Computed values

PBE+D3(BJ) run on ScSbSTe2 in R3m, sheet, 2 layers (remark: doubtful) finished: electronic DOS in a window of about ±0.2 eV centered on the Fermi energy = 0.249 states/eV per atom
DFT (PBEsol) run on Si2CGe in P3m1 finished: electronic DOS in a window of about ±0.2 eV centered on the Fermi energy = 0.256 states/eV per atom, ⟨vF⟩ = 5.516 10⁵ m/s
DFT (PBE) run on HfNbC2 in R-3m finished: electronic DOS in a window of about ±0.2 eV centered on the Fermi energy = 0.323 states/eV per atom, ⟨vF⟩ = 6.288 10⁵ m/s
r2SCAN meta-GGA run on LaGaSb2 in C2221, (110) surface, 12.8 Å film finished: electronic DOS in a window of about ±0.2 eV centered on the Fermi energy = 0.371 states/eV per atom
PW91 run on B20 MnSi in P2_13, (001)-oriented surface, 9.0 Å film finished: electronic DOS in a window of about ±0.2 eV centered on the Fermi energy = 0.545 states/eV per atom, spin polarisation of the electronic states near the Fermi level = -39.16 %, largest atomic spin magnetic moment = 2.734 Bohr magnetons
WC run on ordered Ga0.5Al0.5Sb in Cm, (010)-oriented surface, 11.0 Å film finished: electronic DOS in a window of about ±0.2 eV centered on the Fermi energy = 0.282 states/eV per atom
DFT (PBEsol) run on RuCoGeSi in P2_1, (100)-oriented surface, 9.2 Å film finished: electronic DOS in a window of about ±0.2 eV centered on the Fermi energy = 0.528 states/eV per atom, largest atomic spin magnetic moment = 0.000 Bohr magnetons
WC run on Pt3Hg in Pm-3m, (111)-oriented surface, 4.6 Å film finished: electronic DOS in a window of about ±0.2 eV centered on the Fermi energy = 1.330 states/eV per atom
revPBE run on bcc In, (001)-oriented surface, 7.6 Å film finished: electronic DOS in a window of about ±0.2 eV centered on the Fermi energy = 0.409 states/eV per atom
AM05 run on MnNiTe2 in R-3m (remark: doubtful) finished: electronic DOS in a window of about ±0.2 eV centered on the Fermi energy = 0.524 states/eV per atom, ⟨vF⟩ = 4.292 10⁵ m/s, spin polarisation of the electronic states near the Fermi level = 21.32 %, largest atomic spin magnetic moment = 3.769 Bohr magnetons
WC run on Li2BaGa2 in I4/mmm, (100)-oriented surface, 4.9 Å film finished: electronic DOS in a window of about ±0.2 eV centered on the Fermi energy = 0.547 states/eV per atom
r2SCAN meta-GGA run on HfN in P6_3/mmc, (10-10)-oriented surface, 10.8 Å film finished: electronic DOS in a window of about ±0.2 eV centered on the Fermi energy = 0.350 states/eV per atom
WC run on MgAg in R-3m finished: electronic DOS in a window of about ±0.2 eV centered on the Fermi energy = 0.318 states/eV per atom
DFT (PBE) run on D019 Mg3Sn, (0001)-oriented surface, 7.7 Å film finished: electronic DOS in a window of about ±0.2 eV centered on the Fermi energy = 0.558 states/eV per atom
revPBE run on Fe4Ni in C2/m, (100)-oriented surface, 17.2 Å film finished: electronic DOS in a window of about ±0.2 eV centered on the Fermi energy = 0.936 states/eV per atom, spin polarisation of the electronic states near the Fermi level = -48.35 %, largest atomic spin magnetic moment = 2.935 Bohr magnetons
r2SCAN meta-GGA run on VSi2, (0001)-cut slab, about 8 Å thick, with Ta for the outermost V (remark: doubtful) finished: electronic DOS in a window of about ±0.2 eV centered on the Fermi energy = 0.698 states/eV per atom
r2SCAN meta-GGA run on WTaO4 in P-42_1m, (100)-oriented surface, 7.5 Å film finished: electronic DOS in a window of about ±0.2 eV centered on the Fermi energy = 0.145 states/eV per atom
r2SCAN meta-GGA run on FeCo2Ni2, (100) film, about 11 Å thick (on the ordered crystal's own axes), with Mn for the outermost Co finished: electronic DOS in a window of about ±0.2 eV centered on the Fermi energy = 0.723 states/eV per atom, spin polarisation of the electronic states near the Fermi level = -57.26 %, largest atomic spin magnetic moment = 3.816 Bohr magnetons
DFT (PBEsol) run on TaNbAsP in Imm2, (010)-oriented surface, 5.1 Å film finished: electronic DOS in a window of about ±0.2 eV centered on the Fermi energy = 0.974 states/eV per atom
r2SCAN meta-GGA run on Ni2InBi in Pmn2_1 finished: electronic DOS in a window of about ±0.2 eV centered on the Fermi energy = 0.554 states/eV per atom
DFT (PBE) run on TaGe2, (0001)-cut slab, about 9 Å thick, with Si for the outermost Ge finished: electronic DOS in a window of about ±0.2 eV centered on the Fermi energy = 0.777 states/eV per atom
DFT (PBE) run on orthorhombic PdSi, (010)-oriented surface, 6.9 Å film finished: electronic DOS in a window of about ±0.2 eV centered on the Fermi energy = 0.411 states/eV per atom
optB88-vdW run on Ti3Mo4 in C2/m finished: electronic DOS in a window of about ±0.2 eV centered on the Fermi energy = 1.099 states/eV per atom
rVV10 run on Sn2S2SeTe in Cm, ultrathin sheet, 1 layer finished: electronic DOS in a window of about ±0.2 eV centered on the Fermi energy = 0.244 states/eV per atom